compound & case & method & remark & result \\
\hline
Si(100)-(2×1), with one F on each dimer atom & Ti atom (in C6H18N3Ti; bonded to 3 N, and to F of the surface) of reacted Ti(NMe2)4 (split into C6H18FN3Ti (with F from the slab, with no bond to the surface) and C2H6N (on Si)), coverage 0.85 per nm² & HSE06 ΔSCF on r²SCAN+rVV10 geometries & not checked against measurements; other products may be lower; less sure for a transition metal in a compound & core-level Ti 2p3/2 binding-energy shift (relative to Ti bonded to 4 N in gaseous Ti(NMe2)4) 1.19 eV \\
fluorinated monoclinic HfO2(-111), with 18.3 F per nm² & Ti atom (bonded to 4 Cl, and to 2 F of the surface) of intact adsorbed TiCl4, coverage 0.76 per nm² & HSE06 ΔSCF on r²SCAN+rVV10 geometries & not checked against measurements; the surface is metastable, as it has a lower form; partly dissociated, with a bond stretched by over 18%; a bond of the surface opens; less sure for a transition metal in a compound & ΔBE(Ti 2p3/2) vs. gas-phase TiCl$_{4}$ (reference Ti bonded to 4 Cl) -0.06 eV \\
OH-terminated m-ZrO$_{2}$($\bar{1}$11) (4.5 bridging OH nm⁻²) & Ti atom (in C6H18N3Ti; bonded to 3 N, and to 2 O of the surface) of the adsorbed product of the step O-H* + Ti(NMe2)4 → O-Ti(NMe2)3* + HNMe2, surface coverage 0.75 nm⁻² & r²SCAN ΔSCF on r²SCAN+rVV10 geometries & not checked against measurements; the product may have lower forms; less sure for a transition metal in a compound & core-level Ti 2p3/2 binding-energy shift (relative to Ti bonded to 4 N in gaseous Ti(NMe2)4) 0.23 eV; initial-state part of the Ti 2p3/2 shift (relative to Ti bonded to 4 N in gaseous Ti(NMe2)4) 1.15 eV; final-state (screening) part of the Ti 2p3/2 shift (relative to Ti bonded to 4 N in gaseous Ti(NMe2)4) -0.92 eV \\
pristine C54 TiSi$_{2}$(001) & surface Ti atom (bonded to 8 Si, and to Cl of the adsorbate; 0.1 Å above the adsorbate-free surface's top heavy atom; one of 2 alike) beside reacted PCl3 (split into P (on Si and Ti) and 3 × Cl (on Ti)), surface coverage 0.64 nm⁻² & r²SCAN ΔSCF on r²SCAN+rVV10 geometries & its lab check passed, but had no case like this; the thin slab distorts; the surface is metastable, as it has a lower form; other products may be lower & Ti 2p3/2 binding energy shift relative to the substrate peak 0.88 eV; initial-state component of the Ti 2p3/2 binding energy shift with respect to the substrate line 1.10 eV; Ti 2p3/2 XPS shift due to final-state effects, measured from the substrate's own peak -0.22 eV \\
bare TiN(100) surface & Ti atom (bonded to 4 F, and to N of the surface) of intact adsorbed TiF4, surface coverage 0.86 nm⁻² & PBEsol ΔSCF on r²SCAN+rVV10 geometries & its lab check passed, but had no case like this; less sure for a transition metal in a compound & Ti 2p3/2 binding energy shift relative to the substrate peak 0.66 eV \\
bare anatase TiO2(101) & surface Ti atom (bonded to 5 O, and to N of the adsorbate; 0.7 Å below the adsorbate-free surface's top heavy atom) beside intact adsorbed N2H4, coverage 0.86 per nm² & PBEsol ΔSCF on r²SCAN+rVV10 geometries & less sure, as electrons probably drifted into a level that the hole pulls down; less sure for a transition metal in a compound & Ti 2p3/2 binding energy shift relative to the substrate peak -0.15 eV \\
0.25 ML O(fcc)/Ir(111)-(2×2) & Ti atom (bonded to 4 O, and to O of the surface) of intact adsorbed Ti(OMe)4, surface coverage 0.98 nm⁻² & PBEsol ΔSCF on r²SCAN+rVV10 geometries & not checked against measurements; a bond of the surface opens; less sure for a transition metal in a compound & core-level Ti 2p3/2 binding-energy shift (relative to Ti bonded to 4 O in gaseous Ti(OMe)4, after adding the adsorbate-free surface's work function) -0.94 eV \\